formula	space group	case	functional	result
TiNbCSn	P-3m1, no. 164	-	DFT (PBEsol)	density of states within about 0.4 eV of the Fermi level 0.506 states/eV per atom
Ca8As5P	I-4, no. 82	neutral interstitial As, 28-atom host supercell	SCAN	density of states within about 0.4 eV of the Fermi level 0.232 states/eV per atom
Sc4Ir7Ge6	Im-3m, no. 229	Ag at the Ir position (6-fold site), doped with 14.3% silver	DFT (LDA)	density of states within about 0.4 eV of the Fermi level 0.421 states/eV per atom
MgVPd14	P4/mmm	neutral Mg-on-Pd antisite (site 1 of 5), 32-atom cell	DFT (PBEsol)	density of states within about 0.4 eV of the Fermi level 1.138 states/eV per atom; spin polarisation near the Fermi level 6.52 %; net spin moment of the cell 1.647 μB; largest spin moment on one atom 0.736 μB
Pb2AsI	R3m, no. 160	neutral I vacancy, 28-atom host supercell	hybrid DFT (HSE06)	density of states within about 0.4 eV of the Fermi level 0.148 states/eV per atom
Sc3SiC	Pm-3m, no. 221	-	DFT (LDA)	density of states within about 0.4 eV of the Fermi level 0.411 states/eV per atom; shear modulus (Hill average) 95.32 GPa; Young's modulus (Hill average) 226.7 GPa; elastic constant C11 286.9 GPa; elastic constant C12 38.68 GPa; elastic constant C44 79.83 GPa
Zr4PtCu	P4/mmm, no. 123	Au at the Pt position, 1-in-4 replacement	SG4	density of states within about 0.4 eV of the Fermi level 0.726 states/eV per atom
ZrIr2Zn	Fm-3m, no. 225	Pd at the Ir position, 1-in-16 replacement	DFT (LDA)	density of states within about 0.4 eV of the Fermi level 0.330 states/eV per atom
Ti2TaGe	P4/mmm, no. 123	Pb at the Ge position, 1-in-8 replacement	hybrid DFT (HSE06)	density of states within about 0.4 eV of the Fermi level 0.557 states/eV per atom
SnSi3C	C2/m, no. 12	neutral Si vacancy (next to 1 C), 30-atom host supercell	optB86b-vdW	density of states within about 0.4 eV of the Fermi level 0.291 states/eV per atom
MgNi2AsO6	R3	neutral Ni vacancy (site 2 of 2), 40-atom cell	DFT (PBEsol)	density of states within about 0.4 eV of the Fermi level 0.258 states/eV per atom; spin polarisation near the Fermi level 28.30 %; net spin moment of the cell 7.777 μB; largest spin moment on one atom 1.307 μB
HfTiZnGa	I-4m2, no. 119	neutral Ti-on-Ga antisite defect, 32-atom host supercell	DFT (PBEsol)	density of states within about 0.4 eV of the Fermi level 0.853 states/eV per atom